## perovskite cell of 4 SrTiO3 units with 1 of its titanium atoms replaced by hafnium, P4 film in (001) orientation, strained -2% along both in-plane directions, a ≤ b in the pseudocubic basis
r2SCAN+rVV10 results
remark: not checked against measurements; for one orientation of the dopants; omits the quantum motion that keeps real SrTiO3 non-polar; includes local shifts around the defects
average a-axis polar displacement of titanium atoms: 0.000 Å
average polar displacement of Ti along b: 0.000 Å
avg. Ti polar shift ∥ c: 0.099 Å

## amorphous In-Ga-Zn oxide (In:Ga:Zn = 2:1:3), Zn atom (neighbours O at 1.92, 1.98, 2.01 and 2.04 Å; H at 1.70 Å; nearest metal Ga at 3.03 Å; 1.7 Å from the defect) at interstitial H (charge 0; as H on metal; nearest metals Zn at 1.7 Å, In at 2.0 Å, Zn at 2.8 Å, Zn at 2.9 Å and Zn at 3.0 Å)
DFT (r2SCAN) results
remark: a learned potential made the glass; the structure isn't a minimum in HSE06; the isotropic part lacks core polarization; this form is never the stable one in HSE06
isotropic HFCC of ⁶⁷Zn: -58.5 MHz
principal value of A(⁶⁷Zn) with the smallest magnitude: -40.4 MHz
zinc-67 principal hyperfine parameter A of intermediate magnitude: -61.2 MHz
principal ⁶⁷Zn hyperfine coupling constant of largest magnitude: -73.8 MHz

## hydroxylated monoclinic ZrO2(-111), with 4.5 bridging OH per nm², inhibitor layer of acetylacetone (enol) (bound by Hacac + OH* → C5H7O2* + H2O), 1.33 nm² cell, 0.8 molecules per nm²
r2SCAN+rVV10 results
surface coverage θ from the molecules' van der Waals radii: 0.24
maximum pinhole diameter: 7.9 Å
mean z_top of the molecules above the surface: 3.9 Å

## the reaction BH3* + Br* → BH2* + HBr* on Mo(110)
optB88-vdW//rev-vdW-DF2 results
remark: not checked against measurements
reaction energy with each species adsorbed separately: 2.39 eV

## N vacancy in the near-interface region of Si3N4 on polar-face GaN, 3.4 Å into amorphous Si3N4 from interface 1 (Ga face, (0001), of GaN), site bonded to 3 Si
hybrid DFT (HSE06) results
remark: one site in one model
net spin moment of the cell at charge -1: 0.00 μ_B
shortest Si–Si internuclear distance across the vacancy with defect charge q = -1: 2.48 Å

## gas-phase dissociative ionization e⁻ + IrCp(CO)(NCMe) → Ir(CO)(NCMe) + Cp⁺ + 2 e⁻, NCMe: acetonitrile
ωB97M-V//ωB97X-D3(BJ) results
remark: not checked against measurements
0 K thermochemical threshold energy: 11.37 eV

## amorphous oxide of In and Zn in the atomic ratio 1:2, In atom (with a share of the trapped electrons; neighbours O at 2.24, 2.32, 2.48 and 2.54 Å; H at 2.06 Å; nearest metal In at 2.82 Å; 2.06 Å from the defect) at an O vacancy holding one H (charge -1; as H on metal; the missing O was bonded to 1 In and 2 Zn; nearest metals Zn at 1.8 Å, Zn at 2.0 Å, In at 2.2 Å, In at 3.2 Å and Zn at 3.3 Å)
DFT (r2SCAN) results
remark: not checked against measurements; a learned potential made the glass; it may ionize in a larger cell; metals trap two of the electrons, and in HSE06 such forms are almost never as stable as charge +1; without the cell's charged background, about 0.2 eV higher per unit of positive charge; with the core hole its sign may differ
In 1s binding energy shift in the initial-state approximation, relative to the In mean in the pristine film: 0.74 eV
In 1s binding energy shift without final-state effects, relative to the same atom in the absence of the defect: 0.51 eV

## [In(NH2OH)2(H2O)4]3+ (solvent: water), octahedral, singlet, ligand bound by 2 O on N, protonated at amine N ×2; ligand, in any protonation state: hydroxylamine
B3LYP-D4/C-PCM with no outer waters results
O–H distance for the bond involving the most positive hydrogen atom: 0.974 Å
ZPVE: 491.5 kJ/mol
ligancy of In: 6

## O-site vacancy in an amorphous InGaZnO4 model cooled at 3 K/ps, simulation cell of 168 atoms, sample ID 8
DD-PBE0 + transition-state theory with r2SCAN prefactors results
remark: a learned potential made the glass; not checked against measurements; corrected for the glass's own relaxation
activation energy of the defect's diffusivity at charge +2, 100 to 400 °C: 1.62 eV
log10 of the frequency factor D0 for diffusion in cm²/s, charge +2, 100–400 °C: -1.6

## gas-phase reaction TeCl(SH) → TeCl + SH
a collision-limit estimate on r2SCAN-D4//PBE0-D3(BJ) results
remark: not checked against measurements; spin-orbit coupling is treated only roughly
log10(k∞,max/s⁻¹) at 200 °C: -7.9
log10(k∞,max/s⁻¹) at 300 °C: -3.6
log10(k∞,max/s⁻¹) at 400 °C: -0.7

## clean Si(111)-2×2 with adatoms, band of the Si-Cl stretch of Cl bonded to Si (2 modes per cell) at the reacting site after the step SiH2Cl2(g) → SiH2Cl* + Cl* (at an adatom and the nearest rest atom (bare Si and bare Si)), lateral cell size 1.5 nm²
r2SCAN+rVV10 results
remark: the product may have lower forms
harmonic band position averaged over modes with intensities as weights: 535 1/cm
vibrational wavenumber in the harmonic approximation with hydrogen exchanged for deuterium: 528 1/cm

## phosphosilicate glass with one P to eight Si (modelled as Si32P4O74), one Cl2 molecule, at one cell's bottleneck, in a ring of 8 Si, 1 P and 9 O atoms, centred 2.17 Å from the nearest atom of the undisturbed glass, closest contact Cl to O 2.72 Å
PBE0-D3(BJ) on r2SCAN+rVV10 geometries results
remark: not checked against measurements; the glass is a bond-switching model
permeation activation energy EP (maximum along the most favorable pathway through the glass, measured from the free gas): 1.21 eV
percolation barrier for diffusion through the glass, measured from the deepest site: 1.59 eV

## amorphous SiO2 containing one OH for every six silicon atoms (simulated as Si36O75H6), reaction Si-OH + NH3 → Si-NH2 + H2O of one molecule with one Si-OH bond, cleavage of one 1.61 Å bond chosen for a low-lying transition state, between an attacked Si bonded to 4 O and a leaving O bonded to 1 H and 1 Si with a bond angle of 125°
transition-state theory on r2SCAN+rVV10 results
remark: not checked against measurements; the glass is a bond-switching model; other bonds change too; may be several orders of magnitude too high; includes the molecule's move from another atom, where it may react more easily; rough, as the saddle's unstable mode wasn't resolved; no tunnelling or back reaction
base-10 logarithm of the unimolecular rate constant in s⁻¹ for reaction of the pre-reactive complex at 25 °C: -7.8

## clean TiN(100), reaction BuNH2 → C4H10N* + H* (by N-H scission, with the H going to the surface's N; BuNH2 = butylamine), in-plane cell area 1.16 nm², pressure of the gas 10 Pa
transition-state theory on r2SCAN+rVV10 results
remark: this method missed its lab check on sticking probabilities
log₁₀ of the Arrhenius prefactor for the surface reaction starting from the adsorbed state, in s⁻¹, at 250 °C: 12.7
common logarithm of the forward reaction rate coefficient (per second, from the adsorbed state) at 250 °C: 4.4

## trigonal Nb2C (P-3m1, #164), geometry optimized at the r²SCAN level
hybrid DFT (HSE06) results
remark: the lattice has imaginary phonons at 295 K in one or more functionals
average Fermi velocity: 6.18 ×10⁵ m/s

## α-Sb2Te3, magnesium-on-antimony substitution (MgSb)
r2SCAN+rVV10 results
shortest Mg–Te separation, defect charge -1: 2.93 Å
magnitude of the Mg displacement from its lattice site for defect charge -1: 0.07 Å

## amorphous-phase HfF4, reaction Hf(PMe3)2* + 4 F* → Hf vacancy + HfF4(PMe3)2(g) at a top Hf atom (originally bonded to 6 F), lateral cell area of 1.39 nm²
ωB97M-V//r2SCAN+rVV10 results
remark: not checked against measurements; a state may be metastable; one site of one small amorphous model
desorption energy of the etching product: 3.43 eV

## Cu2O(100) with 5.6 bridging OH per 100 Å² (model for the native oxide on copper), reaction [C4H9O3P]H* + Ru(EtCp)2 → [C4H9O3P]Ru(EtCp)* + EtCpH (Ru(EtCp)2 = bis(ethylcyclopentadienyl)ruthenium) at a full inhibitor layer of butylphosphonic acid (bound by BuPO3H2 + OH* → PC4H10O3* + H2O; 5.6 per nm²), lateral cell area: 1.43 nm²
optB88-vdW//r2SCAN+rVV10 results
remark: not checked against measurements; a surface atom is drawn up, over an unknown barrier; crowded by its periodic images; from a constrained structure, not a true saddle
activation energy from the adsorbed state: 8.45 eV

## monoclinic HfO2 (P21/c), Ru migration by the interstitial mechanism, path: the lowest for long-range travel within one plane, charge +1
DFT-PBEsol results
remark: not checked against measurements
Em: 3.13 eV
migration volume (positive if pressure raises the barrier): 14.6 Å3

## wurtzite-type AlN with calcium substituted on 8.33% and hafnium on 8.33% of the cation sites, (0001) film, +3% epitaxial strain, one Al40Ca4Hf4N48 SQS supercell
r2SCAN+rVV10 results
average effective coordination number of Al: 3.9
mean interatomic distance from Al to its bonded neighbors: 1.925 Å
average effective coordination number of Ca: 4.2
mean interatomic distance from Ca to its bonded neighbors: 2.290 Å
average effective coordination number of Hf: 4.2
mean interatomic distance from Hf to its bonded neighbors: 2.078 Å

## SiBrCl2* on Si-terminated t-MoSi2(112)
rev-vdW-DF2 results
shortest Si(adsorbate)–Si(surface) bond length: 2.34 Å
d_Cl–Si of the adsorbed species: 2.07 Å
d_Si–Br of the adsorbed species: 2.25 Å

## Al(OiPr)3 adsorbed on hydroxylated α-Al2O3(0001), with 15.3 bridging OH per nm², molecularly adsorbed at 0.73 per nm²
ωB97M-V//r2SCAN+rVV10 results
remark: not checked against measurements; counts from the monomer, though the vapour can be largely dimers
adsorption energy E_ads (negative = exothermic): -3.06 eV

## zinc-blende CdS, titanium-on-cadmium substitution (TiCd)
r2SCAN with HSE06 band edges results
remark: this method missed its lab check on levels
zero-phonon line for hole capture in charge state +1: 1.17 eV
relaxation energy E_rel (hole capture, initial charge +1): 0.47 eV
mean energy of the phonons coupled to hole capture by a centre of charge +1: 36 meV
lower bound on the HR factor for hole capture at charge +1: 13.1
classical activation energy for non-radiative capture of a hole by the defect with charge +1: 0.27 eV
luminescence band width at 300 K for capture of a hole by the defect with charge +1: 0.39 eV

## gaseous MoBr2, name: molybdenum dibromide
r2SCAN-D4//ωB97X-D3(BJ) results
remark: not checked against measurements
IP_vert: 8.40 eV
adiabatic ionization energy: 8.30 eV
VEA: 1.90 eV
electron affinity (adiabatic): 2.54 eV
anion vertical detachment energy: 2.78 eV

## the reaction Al(EtCp)Cl2* → Al(EtCp)Cl* + Cl* on Al-terminated RuAl(100)
harmonic transition-state theory on r2SCAN+rVV10//rev-vdW-DF2 results
remark: the same calculation in rev-vdW-DF2 missed its lab check on barriers; the saddle has no imaginary mode on a rigid slab
lg(k_fwd/s⁻¹) at 200 °C: 9.6
lg(k_fwd/s⁻¹) at 300 °C: 10.3
lg(k_fwd/s⁻¹) at 400 °C: 10.8
log10 of the reverse rate constant in s⁻¹ at 300 °C, per site at unit coverages: 12.2
log10 of the reactive sticking coefficient at 300 °C: 0.0

## gaseous PMe3, name: trimethylphosphine
PBE0-D3(BJ)//ωB97X-D3(BJ) results
remark: not checked against measurements
adiabatic ionization energy: 7.58 eV

## dissociative electron attachment to gas-phase HfI2 yielding HfI⁻ + I
CCSD(T)//ωB97X-D3(BJ) results
remark: not checked against measurements; includes a large, rough spin-orbit shift
0 K thermochemical threshold energy: 2.87 eV

## Pt(111) slab, initially bare, with Cl surface coverage of 5.0 atoms per square nanometre, lateral cell area of 0.80 nm²
r2SCAN+rVV10 results
remark: r2SCAN+rVV10's magnetism here may be an artefact
N_broken (back bonds, per cell): 0.0

## cubic HfN (Fm-3m, #225), random vacancies on the N sublattice, concentration 6% on the nitrogen sublattice, 2.9 per 100 sites overall
LDA on PBEsol geometries results
electronic density of states at the Fermi energy, N(EF): 0.32 states/(eV atom)

## cubic Ag (Fm-3m, #225), freestanding 1.9 nm thick membrane with (111) surface orientation, made, 8 monolayers
DFT (r2SCAN) results
remark: this method missed its lab check on elements' work functions
work function: 4.37 eV

## CH3C(CH2)NH2* → CH3C(CH)NH2* + H* on Rh(111)
rev-vdW-DF2 results
C-H bond length in the transition state (breaking bond): 1.57 Å
magnitude of the TS imaginary frequency with the slab atoms held fixed: 799 1/cm
net Bader charge on the adsorbate in the activated complex: -0.06 e
zero-point energy contribution to the forward activation barrier: -0.15 eV

## amorphous SiO2 with 4.1 OH per nm², C atom (in C8H20HfN2; bonded to 3 H and C; one of 4 alike) of the adsorbed product of the step O-H* + O-Hf(NEt2)3* → (O)2Hf(NEt2)2* + HNEt2 (earlier: Hf(NEt2)4 binds at O-H and loses NEt2 as HNEt2), coverage 0.69 per nm²
r2SCAN on r2SCAN+rVV10 geometries results
remark: one small patch, and a learned potential made the glass; the surface is metastable, as it has a lower form; the product may have lower forms
ground-state Bader charge of C: 0.00 e
Bader charge on core-ionised C, counting the hole's positive charge: -1.10 e
adsorbate's uptake of Bader electrons in response to core ionisation (overstates the charge transfer): 0.05
range of initial-state C 1s core-level shifts among like atoms (max − min): 0.31 eV